DFT results

We ran harmonic transition-state theory on rev-vdW-DF2 on the reaction H2* → 2 H* on Si-terminated IrSi(011) (axes b < a < c) precovered with 8.9 Cl per nm² (periodic surface cell of 1.57 square nanometres) (remark: this method missed its lab check on clean surfaces' barriers) and found that its log10(k_f/s⁻¹) at 200 °C is 13.0, its log10(k_f/s⁻¹) at 300 °C is 13.0, its log10(k_f/s⁻¹) at 400 °C is 13.0, its lg(k_rev/s⁻¹) at 300 °C, site-normalised, unit coverages is 4.3 and its base-10 logarithm of the reaction probability per incident gas molecule at 300 °C, if not blocked by the layer is -1.4.

We ran harmonic transition-state theory on RPBE//rev-vdW-DF2 on Ta(N(CH3)2)5(NH3)(ads) → Ta(N(CH3)2)4(NH3)(ads) + N(CH3)2(ads) on the N-terminated ε-TaN(10-11) surface and found that its log10(k_f/s⁻¹) at 200 °C is 13.0, its log10(k_f/s⁻¹) at 300 °C is 13.1, its log10(k_f/s⁻¹) at 400 °C is 13.1 and its lg(k_rev/s⁻¹) at 300 °C, site-normalised, unit coverages is -2.5.

When the reaction MoO2Br2* + H* → MoO2Br* + HBr* on Si-terminated tetragonal MoSi2(112) precovered with 7.3 H per nm² (1.24 nm² cell) is calculated with harmonic transition-state theory on r²SCAN+rVV10//rev-vdW-DF2 (remark: the same calculation in rev-vdW-DF2 missed its lab check on clean surfaces' barriers; the surface itself rearranges; the layer rearranges into a higher form than its reference, and a lower one may exist; may be too fast, as any rise to the separated fragments isn't counted), the base-10 logarithm of the per-site forward rate constant in s⁻¹ at 200 °C and unit coverages is -2.1, the base-10 logarithm of the per-site forward rate constant in s⁻¹ at 300 °C and unit coverages is 0.8 and the base-10 logarithm of the per-site forward rate constant in s⁻¹ at 400 °C and unit coverages is 2.8.

When the dissociation of adsorbed AlH(CH3)2 into adsorbed AlH(CH3) and CH3 on the Al/Ni-terminated NiAl(110) surface already bearing 5.3 CH3 per nm² (periodic surface cell of 0.94 square nanometres) is calculated with harmonic transition-state theory on r²SCAN+rVV10//rev-vdW-DF2 (remark: the same calculation in rev-vdW-DF2 missed its lab check on clean surfaces' barriers), the log10(k_f/s⁻¹) at 200 °C is 6.5, the log10(k_f/s⁻¹) at 300 °C is 7.5, the log10(k_f/s⁻¹) at 400 °C is 8.3, the lg(k_rev/s⁻¹) at 300 °C, site-normalised, unit coverages is 8.7 and the base-10 logarithm of the reaction probability per incident gas molecule at 300 °C, if not blocked by the layer is 0.0.

When the elementary step *CH3CH2CH2CH3 → *CH3CH2CH2CH2 + *H on the Si/Ti-terminated (131) facet of TiSi2 (C54 structure, a < b < c) is calculated with harmonic transition-state theory on RPBE//rev-vdW-DF2 (remark: the barrier may be too low, as DFT didn't follow the whole path; the reactant is unbound in this method, so this means little), the log10(k_f/s⁻¹) at 200 °C is 3.6, the log10(k_f/s⁻¹) at 300 °C is 5.1 and the log10(k_f/s⁻¹) at 400 °C is 6.3.

When the reaction Si3H8* → SiH3SiHSiH3* + H* on Si-terminated TaSi2(10-12) precovered with 15.7 F per nm² (1.53 nm² cell) is calculated with harmonic transition-state theory on optB88-vdW//rev-vdW-DF2 (remark: the same calculation in rev-vdW-DF2 missed its lab check on clean surfaces' barriers; the surface itself rearranges; the layer rearranges into a lower form than its reference; an adsorbed state may be short-lived; it may split as it lands; the layer has a lower arrangement that the search missed; counts from the reactant's rearranged layer; the top may be too high, as its layer is in a higher form than the reactant's; the search may have missed a lower arrangement of the layer; may include a further rebuilding of the surface), the log10(k_f/s⁻¹) at 200 °C is -2.2, the log10(k_f/s⁻¹) at 300 °C is 0.3 and the log10(k_f/s⁻¹) at 400 °C is 2.0.

We ran harmonic transition-state theory on rev-vdW-DF2 on the reaction C2H4* → CH2CH* + H* on Al-terminated Ni2Al3(10-11) (remark: this method missed its lab check on barriers) and found that its log10(k_f/s⁻¹) at 200 °C is 0.1, its log10(k_f/s⁻¹) at 300 °C is 2.4, its log10(k_f/s⁻¹) at 400 °C is 4.0, its lg(k_rev/s⁻¹) at 300 °C, site-normalised, unit coverages is 4.6 and its log10 of the reactive sticking coefficient at 300 °C is -0.3.

We ran harmonic transition-state theory on RPBE//rev-vdW-DF2 on the reaction HfCp2Cl* → HfCpCl* + (Cp)* on Si-terminated HfSi(210) (axes b < c < a) and found that its log10(k_f/s⁻¹) at 200 °C is 10.6, its log10(k_f/s⁻¹) at 300 °C is 11.0, its log10(k_f/s⁻¹) at 400 °C is 11.3 and its lg(k_rev/s⁻¹) at 300 °C, site-normalised, unit coverages is 4.6.